{"compound": "BeSe", "space_group": "F-43m", "system": "in tension along [100], other stresses relaxed", "method": "HSE06 on r²SCAN geometries", "remark": "past the first instability in r2SCAN; on a coarse k-mesh that may miss the band edges", "band gap at the r2SCAN maximum stress [eV]": 0.00}
{"compound": "a-InGaZnO4 model prepared by cooling at 270 K/ps", "system": "O atom (bonded to 1 In and 2 Ga; 2.46 Å from the defect) at an O vacancy with one H 3.6 Å away (charge -1; as H on metal; the missing O was bonded to 2 In and 1 Ga; the metals nearest to the vacant site are Zn at 1.5 Å, In at 1.9 Å, Zn at 2.1 Å, Zn at 2.6 Å and Ga at 3.0 Å)", "method": "HSE06 on r²SCAN geometries", "remark": "such values missed their lab check; a learned potential made the glass; metals trap two of the electrons, and in HSE06 such forms are almost never as stable as charge +1; includes a lasting rearrangement of the glass", "electric quadrupole coupling constant C_Q of the O-17 nucleus [MHz]": 4.83}
{"compound": "amorphous In-Ga-Zn oxide (In:Ga:Zn = 1:3:2)", "system": "O atom (bonded to 2 Ga and 1 Zn; 3.23 Å from the defect) at an O vacancy with one H 3.6 Å away (charge -1; as H on metal; the missing O was bonded to 1 Ga and 3 Zn; the metals nearest to the vacant site are Zn at 1.2 Å, Ga at 1.6 Å, Zn at 2.4 Å, Ga at 3.0 Å and Ga at 3.5 Å)", "method": "r²SCAN", "remark": "not checked against measurements; a learned potential made the glass; metals trap two of the electrons, and in HSE06 such forms are almost never as stable as charge +1; without the cell's charged background, about 0.2 eV higher per unit of positive charge; with the core hole its sign may differ", "initial-state O 1s binding energy relative to the average for oxygen in the defect-free film [eV]": -0.14, "O 1s binding energy shift in the initial-state approximation, relative to the same atom without the defect [eV]": -0.44}
{"compound": "amorphous In-Zn oxide (In:Zn = 5:1)", "system": "O atom (bonded to 4 In; to 3 In without the defect; 3.34 Å from the defect) at an O vacancy (charge +2; the missing O was bonded to 3 In and 1 Zn; nearest metals Zn at 2.1 Å, In at 2.4 Å, In at 2.5 Å, In at 2.6 Å and In at 3.1 Å)", "method": "r²SCAN", "remark": "such values missed their lab check; a learned potential made the glass", "electric quadrupole coupling constant C_Q of the O-17 nucleus [MHz]": 1.87, "asymmetry parameter η of the electric field gradient tensor": 0.70}
{"compound": "In_Al point defect close to the interface of amorphous Al2O3 on amorphous In3GaZn2O8", "system": "distance to interface 2 = 4.5 Å, in a-Al2O3, O coordination number 5", "method": "HSE", "remark": "one site in one model; shallow levels aren't counted", "charge state stable throughout the band gap of amorphous In3GaZn2O8 [e]": 0.00}
{"compound": "α-Al2O3", "space_group": "No. 167", "system": "Hf_Al-H_i associate, most stable geometry for each charge state", "method": "HSE", "remark": "the pair may not be bound; not checked against measurements", "algebraically smallest eigenvalue of P_ij, the elastic dipole tensor, in the +2 charge state with E_F at the valence-band edge (positive if the crystal expands) [eV]": 14.0, "elastic dipole tensor, middle principal component, q = +2, E_F at VBM, positive if the defect expands the lattice [eV]": 20.9, "maximum eigenvalue of the elastic dipole tensor P_ij for q = +2 and E_F = E_VBM (positive = expansive) [eV]": 43.1}
{"compound": "amorphous gallium-zinc oxide (1:5 Ga:Zn)", "system": "O atom (bonded to 2 Ga and 1 Zn; 3.02 Å from the defect) at an O vacancy holding one H (charge +1; as H on metal; the missing O was bonded to 1 Ga and 2 Zn; nearest metals Ga at 1.7 Å, Zn at 1.9 Å, Zn at 2.1 Å, Ga at 3.2 Å and Zn at 3.2 Å)", "method": "LAK on r²SCAN geometries", "remark": "such values missed their lab check; a learned potential made the glass", "electric quadrupole coupling constant C_Q of the O-17 nucleus [MHz]": 4.07}
{"compound": "acetylacetonate deligation of adsorbed Al(acac)(CH3)2 to Al(CH3)2* + acac* on the Ru(10-11) surface", "system": "acac: acetylacetonate", "method": "r²SCAN+rVV10//rev-vdW-DF2", "remark": "this method puts whole depositions too far uphill", "energy of reaction with all species adsorbed separately [eV]": 0.60}